RPBE//rev-vdW-DF2 run on the reaction Co(tmeda)Cl2* + O* → Co(CH3N(CH3)CH2CHN(CH3)CH3)Cl2* + OH* on Co(0001), tmeda: tetramethylethylenediamine (remark: this method puts whole depositions too far uphill; a bond is so stretched that an adsorbate may be little more than its pieces) finished: Δ_rE for separately adsorbed species = 1.66 eV
rev-vdW-DF2 run on CH3OH on Al-terminated NiAl(100) (remark: this method missed its lab check on binding energies) finished: adsorption Gibbs free energy ΔG_ads(T, p) at T = 200 °C and p = 10 Pa, harmonic approximation = 0.16 eV, adsorption Gibbs free energy ΔG_ads(T, p) at T = 300 °C and p = 10 Pa, harmonic approximation = 0.39 eV, adsorption Gibbs free energy ΔG_ads(T, p) at T = 400 °C and p = 10 Pa, harmonic approximation = 0.63 eV
r2SCAN molecular dynamics run on clean Si(100) (p(2×2), buckled dimers), one impact of a neutral 75 eV Ar atom, incidence along the surface normal, impact parameter 1.79 Å with respect to first-layer Si and 0.84 Å with respect to Si at 1.4 Å depth, surface temperature 0 K, depth counted downward from the top host atom (remark: one trajectory, not a mean) finished: kinetic energy of the substrate at t = 0.7 fs = 0.00 eV, kinetic energy of the substrate at t = 4.1 fs = 0.00 eV, kinetic energy of the substrate at t = 7.5 fs = 0.00 eV, kinetic energy of the substrate at t = 11 fs = 0.03 eV, kinetic energy of the substrate at t = 14.4 fs = 0.19 eV, kinetic energy of the substrate at t = 18 fs = 0.86 eV
DFT-r2SCAN run on amorphous Ga-Zn mixed oxide with a molar Ga-to-Zn ratio of 1:1, O atom (bonded to 2 Ga and 2 Zn; 3.53 Å from the defect) at interstitial H (charge -1; as H on metal; nearest metals Zn at 1.6 Å, Zn at 1.8 Å, Ga at 3.1 Å, Ga at 3.2 Å and Zn at 3.3 Å) (remark: not checked against measurements; a learned potential made the glass; usually not the lowest form at this charge; without the cell's charged background, about 0.2 eV higher per unit of positive charge; with the core hole its sign may differ) finished: initial-state O 1s core-level shift (CLS) from the mean O binding energy in the defect-free film = 0.04 eV, initial-state O 1s core-level binding energy shift relative to the same atom in the defect-free structure = 0.10 eV
r2SCAN+rVV10 run on α-cristobalite SiO2(101) with 4.9 single silanols per nm², band of the O-H stretch of OH bonded to Hf (the higher in wavenumber of 2 such; one mode per cell) at the reacting site after the step Hf-O-H* + Ti(OMe)4 → Hf-O-Ti(OMe)3* + MeOH (earlier: HfCl4 binds at O-H and loses Cl as HCl, then H2O replaces the grafted group's Cl with OH, releasing HCl (three times)), 1.6 nm² cell (remark: the product may have lower forms) finished: average bond length for the stretching mode = 0.957 Å, Cartesian force constant of the bonded pair projected onto the bond axis = 52.4 eV/Å²
transition-state theory on RPBE run on single Au adatom at a close-packed step of Ni(100) (remark: the same calculation in r2SCAN+rVV10 missed its lab check on barriers) finished: terrace site-to-site jump frequency per path at 25 °C = 38000 s⁻¹, terrace site-to-site jump frequency per path at 100 °C = 1.3e+06 s⁻¹, terrace site-to-site jump frequency per path at 250 °C = 7.3e+07 s⁻¹, terrace site-to-site jump frequency per path at 400 °C = 6.9e+08 s⁻¹
ωB97X-D3(BJ) run on metathesis reaction Ti(C2H5)Cl3 + Zn(C2H5)2 → Ti(C2H5)2Cl2 + Zn(C2H5)Cl in the gas phase finished: new Ti–C bond length in the first product = 2.03 Å, Ti–C Mayer bond order in the first product (new bond) = 1.11, Hirshfeld charge q(Ti) in the first product = 0.46 e, Zn–Cl internuclear separation for the new bond in the second-listed product = 2.11 Å, Mayer bond order of the new Zn-Cl bond in the second product = 1.02, charge on the zinc centre in the second product by Hirshfeld partitioning = 0.50 e
PBEsol on rescaled r2SCAN geometries run on Al (Fm-3m), interstitial He, under 1 bar of He, if no compound forms (remark: not checked against measurements) finished: log10 of the equilibrium concentration of dissolved He in atoms per host atom at 100 °C = -52.2, log10 of the equilibrium concentration of dissolved He in atoms per host atom at 400 °C = -31.5, log10 of the equilibrium concentration of dissolved He in atoms per host atom at 800 °C = -21.8
r2SCAN+rVV10 run on Ir(111), with a quarter layer of O in fcc hollows (2×2), Si atom (in C4H12N2Si; bonded to 2 N, and to O and Ir of the surface) of reacted SiH2(NMe2)2 (split into C4H12N2Si (on Ir and O), H (on O) and H (on Ir)), coverage 0.98 per nm² (remark: other products may be lower) finished: shortest Si–N bond length = 1.71 Å, length of the longest silicon–nitrogen bond = 1.83 Å, Si–O bond length to the surface = 1.70 Å, Si–Ir bond length to the surface = 2.30 Å, height relative to the topmost heavy atom of the surface before adsorption = 1.0 Å
DD-PBE0 on HSE06 geometries run on wurtzite AlN (P6_3mc), Pt_Al center, charge -2, spin 1/2, about C1 symmetry, nucleus: Pt with 3 N at 2.06 to 2.18 Å, part of the defect and with the most spin finished: Voronoi atomic spin population ρ = 0.625 electrons
LAK on r2SCAN geometries run on amorphous Ga-Zn mixed oxide with a molar Ga-to-Zn ratio of 1:5, O atom (bonded to 1 Ga and 3 Zn; 3.36 Å from the defect) at interstitial H (charge -1; as H on metal; nearest metals Zn at 1.6 Å, Ga at 2.6 Å, Zn at 2.7 Å, Zn at 3.0 Å and Ga at 3.0 Å) (remark: such values missed their lab check; a learned potential made the glass; usually not the lowest form at this charge; includes a lasting rearrangement of the glass) finished: oxygen-17 quadrupolar coupling C_Q = 1.34 MHz
ωB97M-V//ωB97X-D3(BJ) run on gas-phase dissociative ionization e⁻ + CoCl2(thf) → CoCl(thf) + Cl⁺ + 2 e⁻, thf: tetrahydrofuran (remark: not checked against measurements) finished: 0 K thermochemical threshold energy = 16.81 eV